Formula	Symmetry	System	Functional	Remark	Result	experimental value
scandium rhodium gallium silicide (Sc3RhGa3Si2)	No. 189	(10-10)-oriented surface, 5.7 Å slab	PET-OMat-S (machine-learned potential)	-	surface energy σ 1.29 J/m2	-
Ti2V2C3N	No. 166	-	GGA-PBEsol	without LO-TO splitting	ω_max(Γ) 726 cm⁻¹	-
MgTe2	Pnnm	Se substituting for Te, 1 in 32	GGA-PBEsol	-	substitutional energy -0.33 eV	-
iron oxide (Fe5O8)	No. 12	-	HSE12s	-	largest local magnetic moment (spin contribution) 4.289 μ_B	-
SnPb3Se2Te2	No. 42	-	r2SCAN+rVV10+SOC	-	energy of mixing ΔE_mix (reference states: Pb2SeTe and Sn2SeTe, both in space group Pmm2) -2.226 meV atom⁻¹	-
rubidium potassium fluoride (RbK4F5)	No. 12	(010)-oriented surface, 7.6 Å slab	r2SCAN+D4	-	ionization energy 5.85 eV	-
Ti4TaGe3	C2/c	-	r2SCAN meta-GGA	-	N(E) within ~0.4 eV of E_F 0.748 states/eV per atom	-
Fe-Pt compound Fe2Pt	-	(001)-oriented film, ~11 Å thick, outermost Fe replaced by Ni	r2SCAN meta-GGA	-	N(E) within ~0.2 eV of E_F 0.708 states/eV per atom; spin polarization near the Fermi level -58.04 %; largest local magnetic moment (spin contribution) 3.147 μ_B	-
8H polytype of CdI2	No. 156	Te substituting for I (Te_I) (site 2 of 8), 1 of 24 replaced	HSE06+D3(BJ)	-	calculated largest eigenvalue gap in the neighborhood of the Fermi level 1.710 eV; calculated gap between the highest occupied and lowest unoccupied levels 0.846 eV; net spin magnetic moment per cell 1 μ_B; largest local magnetic moment (spin contribution) 0.491 μ_B	undoped CdI2 (hexagonal): band gap 3.47 eV
MgHg7S2Te6	No. 6	-	PET-OMat-S (machine-learned potential)	doubtful: the cell and its end members may not have kept one structure	energy of mixing ΔE_mix (reference states: Mg4STe3 and Hg4STe3, both in space group R3m) -27.04 meV atom⁻¹	-
Ir-Rh-Ni-Al compound IrRh2Ni2Al5	No. 160	(11-20)-oriented surface, 4.2 Å slab	r2SCAN meta-GGA	-	N(E) within ~0.2 eV of E_F 0.506 states/eV per atom	-
Ti-Pt-Al compound Ti2PtAl3	No. 194	-	BLYP	-	net magnetization 0.10 μB/atom	-